We ran DFT (PBEsol) on monolayer AgInP2Se6 in the CuInP2S6 structure (dipole-down state, relaxation started from a polar geometry) (remark: the same calculation in r2SCAN+rVV10 missed its lab check; it has no polar well) and found that its z of the mobile cation relative to the layer's middle is -0.002 Å.

When monolayer CuYP2S6 in the CuInP2S6 structure (relaxed from a polar start, dipole up) is calculated with DFT (r2SCAN) (remark: the same calculation in r2SCAN+rVV10 missed its lab check; another form is lower than the polar one), the z of the mobile cation relative to the layer's middle is 1.306 Å.